| Formula | Symmetry | System | Functional | Remark | Result |
|---|---|---|---|---|---|
| wurtzite GaN | P63mc | Mn on Ga's site next to Sn on Ga's site, in its lowest form at each charge | HSE06 | not checked against measurements | lowest diagonal component of the elastic dipole tensor in its principal axes, for charge state +1 and a Fermi level at the valence band edge (positive if it swells the crystal) 4.3 eV; P_2 (principal elastic dipole components ordered P_1 ≤ P_2 ≤ P_3, positive = expansive), q = +1, E_F = E_VBM 11.3 eV; largest principal elastic dipole component, q = +1, Fermi level referenced to and set at the VBM (positive sign for lattice dilation) 14.3 eV |
| rhombohedral AlLaO3 | - | (Mg_Al + H_i) complex, lowest-energy configuration for each charge state | r²SCAN | rough, as the host's stress is far from linear; not checked against measurements | lowest diagonal component of the elastic dipole tensor in its principal axes, for charge state -2 and a Fermi level at the valence band edge (positive if it swells the crystal) 7.1 eV; P_2 (principal elastic dipole components ordered P_1 ≤ P_2 ≤ P_3, positive = expansive), q = -2, E_F = E_VBM 19.7 eV; largest principal elastic dipole component, q = -2, Fermi level referenced to and set at the VBM (positive sign for lattice dilation) 28.6 eV |
| m-ZrO2 | - | (C_O + Ga_Zr) complex, lowest-energy configuration for each charge state | r²SCAN | not checked against measurements | lowest diagonal component of the elastic dipole tensor in its principal axes, for charge state -3 and a Fermi level at the valence band edge (positive if it swells the crystal) 0.2 eV; P_2 (principal elastic dipole components ordered P_1 ≤ P_2 ≤ P_3, positive = expansive), q = -3, E_F = E_VBM 9.3 eV; largest principal elastic dipole component, q = -3, Fermi level referenced to and set at the VBM (positive sign for lattice dilation) 22.6 eV |
| Si | - | (Ga_Si + Te_Si) complex, lowest-energy configuration for each charge state | r²SCAN | - | lowest diagonal component of the elastic dipole tensor in its principal axes, for charge state +1 and a Fermi level at the valence band edge (positive if it swells the crystal) 9.2 eV; P_2 (principal elastic dipole components ordered P_1 ≤ P_2 ≤ P_3, positive = expansive), q = +1, E_F = E_VBM 9.8 eV; largest principal elastic dipole component, q = +1, Fermi level referenced to and set at the VBM (positive sign for lattice dilation) 9.8 eV |
| ZrHfO4 | #7 | (La_Zr + Ti_Hf) complex, alloy with ordered site occupancies, energetically preferred defect structure taken separately for each charge | HSE06 | not checked against measurements | lowest diagonal component of the elastic dipole tensor in its principal axes, for charge state -1 and a Fermi level at the valence band edge (positive if it swells the crystal) 10.1 eV; P_2 (principal elastic dipole components ordered P_1 ≤ P_2 ≤ P_3, positive = expansive), q = -1, E_F = E_VBM 12.5 eV; largest principal elastic dipole component, q = -1, Fermi level referenced to and set at the VBM (positive sign for lattice dilation) 18.5 eV |
| monoclinic HfO2 | - | (F_O + In_Hf) complex, lowest-energy configuration for each charge state | DD-r2SCAN | the supercell may bias an open shell's anisotropy; not checked against measurements | lowest diagonal component of the elastic dipole tensor in its principal axes, for charge state +1 and a Fermi level at the valence band edge (positive if it swells the crystal) 2.0 eV; P_2 (principal elastic dipole components ordered P_1 ≤ P_2 ≤ P_3, positive = expansive), q = +1, E_F = E_VBM 5.5 eV; largest principal elastic dipole component, q = +1, Fermi level referenced to and set at the VBM (positive sign for lattice dilation) 6.0 eV |
| rock-salt ZrN | Fm-3m | Ni on Zr's site | r²SCAN | not checked against measurements | P_min, lowest principal value of the elastic dipole tensor P_ij (P > 0 for expansion) -2.8 eV; second-largest principal component of the elastic dipole tensor (positive if the defect expands the lattice) -2.8 eV; elastic dipole tensor, max. principal value (> 0 for expansion) 2.0 eV |
| 4H-SiC | - | pair made of a vanadium dopant on a Si site and a F interstitial defect, lowest-energy configuration for each charge state | r²SCAN | not checked against measurements | lowest diagonal component of the elastic dipole tensor in its principal axes, for charge state -2 and a Fermi level at the valence band edge (positive if it swells the crystal) 16.5 eV; P_2 (principal elastic dipole components ordered P_1 ≤ P_2 ≤ P_3, positive = expansive), q = -2, E_F = E_VBM 18.9 eV; largest principal elastic dipole component, q = -2, Fermi level referenced to and set at the VBM (positive sign for lattice dilation) 26.3 eV |
| CuAu-I ordered InGaAs2 | P-4m2 | S on As's site next to a vacancy of In, an ordered alloy, in its lowest form at each charge | r²SCAN | not checked against measurements | lowest diagonal component of the elastic dipole tensor in its principal axes, for charge state -1 and a Fermi level at the valence band edge (positive if it swells the crystal) -18.1 eV; P_2 (principal elastic dipole components ordered P_1 ≤ P_2 ≤ P_3, positive = expansive), q = -1, E_F = E_VBM -10.2 eV; largest principal elastic dipole component, q = -1, Fermi level referenced to and set at the VBM (positive sign for lattice dilation) -5.3 eV |
| wurtzite BeO | - | (F_O + Li_Be) complex, lowest-energy configuration for each charge state | DD-r2SCAN | not checked against measurements | lowest principal value of the force dipole tensor at defect charge q = 0 (positive when it dilates the crystal) 6.5 eV; P_2 (q = 0), elastic dipole tensor eigenvalue with P_1 ≤ P_2 ≤ P_3 (positive for expansion) 7.4 eV; elastic dipole tensor, max. principal value (q = 0, > 0 for expansion) 8.0 eV |
| ZrSiO4 | #141 | Ta_i, lowest-energy state along the hop path | GGA-PBEsol | the supercell may bias an open shell's anisotropy; not checked against measurements | lowest diagonal component of the elastic dipole tensor in its principal axes, for charge state +2 and a Fermi level at the valence band edge (positive if it swells the crystal) 12.3 eV; P_2 (principal elastic dipole components ordered P_1 ≤ P_2 ≤ P_3, positive = expansive), q = +2, E_F = E_VBM 14.7 eV; largest principal elastic dipole component, q = +2, Fermi level referenced to and set at the VBM (positive sign for lattice dilation) 30.3 eV |
| quartz-type GeO2 | - | Ar_i, lowest-energy state along the hop path | GGA-PBEsol | not checked against measurements | lowest principal value of the force dipole tensor at defect charge q = 0 (positive when it dilates the crystal) 4.2 eV; P_2 (q = 0), elastic dipole tensor eigenvalue with P_1 ≤ P_2 ≤ P_3 (positive for expansion) 5.8 eV; elastic dipole tensor, max. principal value (q = 0, > 0 for expansion) 14.4 eV |
| α-Al2O3 | - | (C_O + Hf_Al) complex, lowest-energy configuration for each charge state | DD-r2SCAN | not checked against measurements | lowest diagonal component of the elastic dipole tensor in its principal axes, for charge state +1 and a Fermi level at the valence band edge (positive if it swells the crystal) 17.9 eV; P_2 (principal elastic dipole components ordered P_1 ≤ P_2 ≤ P_3, positive = expansive), q = +1, E_F = E_VBM 24.7 eV; largest principal elastic dipole component, q = +1, Fermi level referenced to and set at the VBM (positive sign for lattice dilation) 34.4 eV |
| low quartz (SiO2) | - | (C_O + Li_i) complex, lowest-energy configuration for each charge state | HSE06 | the supercell may bias an open shell's anisotropy; not checked against measurements | lowest principal value of the force dipole tensor at defect charge q = 0 (positive when it dilates the crystal) -3.1 eV; P_2 (q = 0), elastic dipole tensor eigenvalue with P_1 ≤ P_2 ≤ P_3 (positive for expansion) 3.6 eV; elastic dipole tensor, max. principal value (q = 0, > 0 for expansion) 5.6 eV |
| wurtzite AlN | P63mc | B on Al's site next to Y on Al's site, in its lowest form at each charge | r²SCAN | not checked against measurements | lowest diagonal component of the elastic dipole tensor in its principal axes, for charge state +1 and a Fermi level at the valence band edge (positive if it swells the crystal) 3.9 eV; P_2 (principal elastic dipole components ordered P_1 ≤ P_2 ≤ P_3, positive = expansive), q = +1, E_F = E_VBM 11.4 eV; largest principal elastic dipole component, q = +1, Fermi level referenced to and set at the VBM (positive sign for lattice dilation) 17.5 eV |
| wurtzite ZnO | P63mc | Ag on Zn's site next to a vacancy of Zn, in its lowest form at each charge | r²SCAN | not checked against measurements | lowest diagonal component of the elastic dipole tensor in its principal axes, for charge state -2 and a Fermi level at the valence band edge (positive if it swells the crystal) 0.0 eV; P_2 (principal elastic dipole components ordered P_1 ≤ P_2 ≤ P_3, positive = expansive), q = -2, E_F = E_VBM 4.0 eV; largest principal elastic dipole component, q = -2, Fermi level referenced to and set at the VBM (positive sign for lattice dilation) 6.4 eV |